Computed values

- Fe3Si (Fm-3m), Sn substituting for Fe (next to 8 Fe), 1 in 24: DFT (r2SCAN) cell parameter a 5.679 angstrom, mean distance between the dopant and its 8 nearest neighbours 2.488 angstrom, relative change in volume per atom 2.944 %
- GaNTi<sub>2</sub> (#160), (11-20) facet, 5.9 Å thick layer: DFT (PBEsol) electron work function 3.28 eV